HSE06 predicts that an aluminum-for-gallium substitution adjacent to a gallium monovacancy (Al$_{\mathrm{Ga}}$–V$_{\mathrm{Ga}}$) in gallium nitride (GaN) (charge -2, spin 1/2, about C1 symmetry, nucleus: Ga with 4 N at 1.94 to 1.96 Å, 4.74 Å from the atom with the most spin) (remark: the isotropic part lacks core polarization) has a Fermi contact term for ⁶⁹Ga of 7.14 MHz and an anisotropic part (A∥ − a$_{iso}$)/2 of the ⁶⁹Ga hyperfine interaction of 1.85 MHz.